GaCuPdBa in R3m, #160 / r2SCAN+SOC / density of states N(E) averaged over approximately E<sub>F</sub> ± 0.2 eV 0.585 states/eV per atom / ⟨v<sub>F</sub>⟩ 5.260 10⁵ m/s
C4O6 in P21/c, at 4 GPa / r2SCAN+D4 / theoretical E<sub>g</sub>^dir 4.190 eV